formula & space group & case & functional & remark & result \\
\hline
tetragonal scheelite BiVO4 & - & (101) slab, 4.7 Å thick film & LDA & - & electron affinity 3.87 eV \\
Bi2 Sb1 Sc1 Se6 & Cm & - & rVV10 & doubtful & hole mass (harmonic mean over directions) 0.506 m_e \\
ordered Ba0.5Ca0.5 & R-3m & neutral N interstitial defect, 32-atom supercell, Ca-rich conditions & SG4 & doubtful: it includes the strain energy of another functional's geometry & formation energy -1.46 eV \\
Au1 Pt6 Rh1 & P4/mmm & - & r2SCAN & - & density of states within about 0.4 eV of the Fermi level 1.421 states/eV per atom \\